Calculated properties

r2SCAN+rVV10 gives Ga2W3Mo3Te6 (space group P-6) an E_form of -0.11 eV per atom.
PBE0 gives the lithium thallium protactinium fluoride LiTl11Pa4F32 (space group Cm, #8) an E_form of -3.02 eV per atom.
r2SCAN predicts that Al5 Li1 N4 O2 (space group P2/m, #10) has an E_form of -2.06 eV per atom.
HSEsol predicts that the barium magnesium zinc telluride BaMg16Zn15Te32 (space group C2, #5) has an E_form of -0.80 eV per atom.
r2SCAN+rVV10 gives the Ni-Ir-Ga compound NiIrGa2 (space group Fm-3m, #225) an E_form of -0.37 eV per atom.
r2SCAN+U gives fluorite-type cobalt(II) fluoride an E_form of -2.33 eV per atom. Measurements on CoF2 (P42/mnm) find a formation enthalpy of -671.5 kJ/mol, or -2.32 eV/atom (298.15 K).
r2SCAN+rVV10 predicts that K2VSbSe2S3 (space group P21) has an E_form of -0.99 eV per atom.
r2SCAN+rVV10 predicts that the Ba-Al-Bi compound Ba3AlBi3 (space group Cmce, #64) has an E_form of -0.98 eV per atom.
r2SCAN predicts that the scandium titanium carbide ScTiC2 (space group I41/amd, #141) has an E_form of -0.60 eV per atom.
r2SCAN predicts that LiSrYMg3N4 (space group P3m1) has an E_form of -1.03 eV per atom.
r2SCAN+rVV10 predicts that the calcium tin telluride Ca3SnTe4 (space group I4/mmm, #139) has an E_form of -1.50 eV per atom.
r2SCAN predicts that Be2SnSiAs4 (space group Pc) has an E_form of -0.25 eV per atom.
r2SCAN gives the cesium scandium hafnium sulfide CsSc3HfS6 (space group P21/m, #11) an E_form of -2.01 eV per atom.
r2SCAN predicts that Hf2ZnGeSi2Se (space group P4/nmm) has an E_form of -0.67 eV per atom.
r2SCAN gives the Ta-Cd compound Ta3Cd (space group P4/nmm, #129) an E_form of 0.12 eV per atom.
r2SCANh predicts that the calcium yttrium oxide CaY2O4 (space group Fd-3m, #227) has an E_form of -3.64 eV per atom.
r2SCAN predicts that the strontium tin telluride SrSnTe2 (space group Pmn21, #31) has an E_form of -1.12 eV per atom.
r2SCAN gives C2 Hf3 N3 Ti3 (space group Cm, #8) an E_form of -1.50 eV per atom.
r2SCAN+rVV10 predicts that the scandium indium nitride Sc9In2N8 (space group R-3m, #166) (non-spin-polarized) has an E_form of -1.95 eV per atom.
r2SCAN predicts that the silver niobium oxide Ag7Nb8O24 (space group R3, #146) has an E_form of -2.10 eV per atom.
HSEsol predicts that LaNb3O9 (space group Pna21) has an E_form of -3.07 eV per atom.
r2SCAN gives the Hf-Pd-In compound Hf3Pd6In (space group P4/mmm, #123) an E_form of -0.77 eV per atom.
r2SCAN+U predicts that the titanium tin vanadium oxide TiSnVO6 (space group P42nm, #102) has an E_form of -2.55 eV per atom.
r2SCAN gives Al2 B6 Co14 Ni6 Y1 (space group R3m, #160) an E_form of -0.26 eV per atom.
r2SCAN+U predicts that SrLaNiTaO6 (space group Pc) has an E_form of -3.11 eV per atom.
r2SCAN predicts that the manganese molybdenum nitride Mn2MoN3 (space group P63/mmc, #194) has an E_form of -0.61 eV per atom.
PBEsol gives TiTaCo (space group I4mm) an E_form of -0.22 eV per atom.
r2SCAN+rVV10 gives Ge1 Sn1 Te2 (space group Pm, #6) an E_form of -0.14 eV per atom.
r2SCAN gives the sodium chromium titanium oxide NaCrTiO4 (space group Pnma, #62) an E_form of -2.75 eV per atom.
r2SCAN+rVV10 predicts that the copper tin antimonide Cu9Sn6Sb2 (space group P-3m1, #164) has an E_form of 0.04 eV per atom.
r2SCAN gives the sodium platinum silver boride NaPt3AgB (space group P6/mmm, #191) an E_form of -0.38 eV per atom.
LDA gives the niobium molybdenum carbide Nb5MoC6 (space group Cmcm, #63) an E_form of -0.54 eV per atom.